Task: estimate the r2SCAN result for Mg$_{2}$Zn$_{2}$Ga$_{3}$ (C2/m) (remark: metallic, and in good metals electrons carry most of the heat).
Answer: bulk over shear modulus 3.44, longitudinal sound speed 4.06 km/s, transverse sound speed 1.86 km/s, mean sound speed 2.10 km/s, Debye temperature 239 K and minimum lattice thermal conductivity 0.63 W/(m K)